compound	space group	functional	permittivity at 633 nm (ε1)	permittivity at 633 nm (ε2)
GaAu6Y	C2/m, No. 12	r²SCAN	-14	20
Ga3Sc	P63/mmc, No. 194	r²SCAN	2.5	37
GaCo4Ti2Ge	R-3m, No. 166	r²SCAN	28	13
Ga4PdRu2La	R-3m, No. 166	r²SCAN	-1.6	15
AgYSi2	Cmcm, No. 63	r²SCAN	1.4	19
Ag7As	Fm-3m, No. 225	r²SCAN	-15	13
RhCu2SeS2	C2/m, No. 12	r²SCAN	4.3	12
Pt2Ni2Mo	C2/m, No. 12	r²SCAN	-2.2	47